[r²SCAN] tetragonal Ca2Cu6Ge5 (I4/mmm) (remark: metallic, and in good metals electrons carry most of the heat): Pugh's ductility index (B/G) = 2.51, longitudinal wave speed c_L = 4.76 km/s, transverse sound velocity = 2.43 km/s, Debye-averaged speed of sound = 2.72 km/s, Θ_D = 317 K, lower limit of lattice thermal conductivity = 0.82 W/(m K)
[r²SCAN] Y3Pt2Ge3 (Cmcm): K_0 = 110 GPa
[r²SCAN] monoclinic B2CsPt2 (C2/m): calculated E_g^SOC = 0.00 eV
[r²SCAN] PbYbF6 (C2/m): NN Yb–F separation = 2.05 Å, NN Pb–F separation = 2.08 Å
[HSE] Cs3BaMn2Br9 (P-3m1): maximum absolute site-projected moment within Mn spheres = 4.53 μ_B
[r²SCAN] monoclinic Li2PaPuSe4 (P2/m): g(E_F) = 0.36 per eV per atom
[r²SCAN] orthorhombic PdPt5Rh6 (Immm): enthalpy of formation = 0.00 eV per atom
[r²SCAN] orthorhombic B10CrLa2 (Pbam): shear modulus of elasticity = 142 GPa, elastic modulus (E) = 336 GPa, Poisson's ratio σ = 0.18, density ρ = 5.16 g/cc, bulk modulus = 176 GPa, universal anisotropy index A^U = 0.37
[r²SCAN+rVV10 shifted to the HSE06 gap] rhombohedral LuNaTe2 (R-3m): ordinary refractive index at 589 nm = 2.92, refractive index n in the crystallographic c direction at λ = 589 nm = 2.65
[r²SCAN+rVV10] Fr2LiGdAt6 (Fm-3m): energy separation to the next valence band of the same spin = 0.00 eV
[r²SCAN] Sc2IrAg (Fm-3m): calculated E_g^SOC = 0.00 eV
[r²SCAN] orthorhombic NbTa4W3 (Pmmm): absorption cross section per unit volume of a small sphere in water from 400 to 700 nm = 14 μm²/μm³, absorption cross section per unit volume of a small sphere in water from 700 to 1350 nm = 4.9 μm²/μm³
[r²SCAN] monoclinic Ga3Pt2Sc2Sn (Cm): unscreened free-carrier plasma energy ħω_p = 3.62 eV, smallest principal value of unscreened ħω_p = 2.76 eV, ħω of the lowest plasmon = 14.88 eV, percentage of solar radiation absorbed by an opaque slab = 45 %, light transmittance τ_v of a 10 nm layer = 21 %, width of the hyperbolic frequency range = 0.00 eV
[r²SCAN+rVV10] C10H7N3O5Zn (Cc): K_0 = 33 GPa
[r²SCAN] hannebachite (Ca2(SO3)2·H2O): per-atom electron population of the occupied H(1s) states = 0.4, occupied H 1s band center relative to the valence band maximum = -7.55 eV, per-atom electron population of the occupied S(3p) states = 2.1, occupied S 3p band center relative to the valence band maximum = -5.22 eV, per-atom electron population of the occupied O(2p) states = 5.0, occupied O 2p band center relative to the valence band maximum = -3.49 eV
[r²SCAN] monoclinic CoGa3La3 (C2/m): enthalpy of formation = -0.52 eV per atom
[r²SCAN+rVV10] trigonal Cl9K3Mg2Sr (P-3m1): NN Mg–Cl separation = 2.43 Å, NN Sr–Cl separation = 2.80 Å, NN K–Cl separation = 3.30 Å
[r²SCAN] monoclinic AgAu4Mg (C2/m): real part ε_1 of the complex permittivity for 633 nm light = -16, imaginary permittivity ε″ at 633 nm = 7.1
[r²SCAN] Y2ScZn2 (P4/mbm): T_N = 57 K, magnetic transition temperature from mean-field theory (MFT) = 102 K, T_CW = 40 K, spin wave (SW) bandwidth W_SW = 194 meV, maximum spin wave speed c_max = 29 km/s, magnon velocity (minimum) = 21 km/s
[r²SCAN+rVV10] monoclinic AcTe6Tl3Y2 (C2/m): average Bader charge of Tl = 0.49 e, average Bader charge of Y = 1.86 e, average Bader charge of Ac = 1.89 e, average Bader charge of Te = -1.18 e
[r²SCAN] tetragonal N4Np2Sr (I41/amd): magnetic moment = 0.57 μB/atom
[r²SCAN] LaZr2 (Cmcm): width of the hyperbolic frequency range = 0.00 eV, average imaginary part of the interband relative permittivity (800–2500 nm) = 64
[r²SCAN] CaAu2In (Fm-3m): per-atom electron population of the occupied Au(5d) states = 9.8, centroid of the occupied Au 5d PDOS (E_F = 0) = -4.59 eV, per-atom electron population of the occupied In(5s) states = 1.5, centroid of the occupied In 5s PDOS (E_F = 0) = -5.47 eV, per-atom electron population of the occupied In(5p) states = 2.6, centroid of the occupied In 5p PDOS (E_F = 0) = -3.01 eV
[r²SCAN] tetragonal Hf2PdRu (P4/mmm) (remark: metallic, and in good metals electrons carry most of the heat): Pugh's ductility index (B/G) = 3.01, longitudinal wave speed c_L = 4.43 km/s, transverse sound velocity = 2.13 km/s, Debye-averaged speed of sound = 2.39 km/s, Θ_D = 274 K, lower limit of lattice thermal conductivity = 0.72 W/(m K)
[r²SCAN] La2Ni3Si (Fmmm): average volume of lanthanum atoms by Bader partitioning = 21.9 Å^3, average volume of nickel atoms by Bader partitioning = 18.3 Å^3, average volume of silicon atoms by Bader partitioning = 20.0 Å^3
[r²SCAN+rVV10] orthorhombic C8H2Cl2N2O2 (Pnma): enthalpy of formation = -0.13 eV per atom
[GW (G0W0 from HSE06)] orthorhombic TiF3 (titanium trifluoride) (Cmmm): calculated direct band gap = 5.37 eV, calculated E_g^SOC = 5.31 eV, renormalisation factor Z at the valence-band maximum = 0.80, quasiparticle weight at the conduction band minimum = 0.80
[r²SCAN] orthorhombic Al3CaGe2Mg2Pt (Amm2): unscreened free-carrier plasma energy ħω_p = 3.83 eV, smallest principal value of unscreened ħω_p = 3.28 eV, ħω of the lowest plasmon = 15.65 eV, percentage of solar radiation absorbed by an opaque slab = 47 %, light transmittance τ_v of a 10 nm layer = 16 %, width of the hyperbolic frequency range = 0.00 eV
[r²SCAN] ScCoPtGa (F-43m): magnetic moment = 0.00 μB/atom
[r²SCAN shifted to the HSE06 gap] monoclinic F5NaTc (C2/c): n(589 nm) at 3° from c = 1.51, refractive index for 589 nm light polarised parallel to the b-axis = 1.55, refractive index at 589 nm for light polarized almost perpendicular to the bc plane = 1.56
[r²SCAN] monoclinic Pt3ScSi2 (C2/m): mean atomic volume = 16.0 Å^3/atom
[r²SCAN] monoclinic AuGa2Mg2 (C2/m): absorption cross section per unit volume of a small sphere in water from 400 to 700 nm = 10 μm²/μm³, absorption cross section per unit volume of a small sphere in water from 700 to 1350 nm = 3.8 μm²/μm³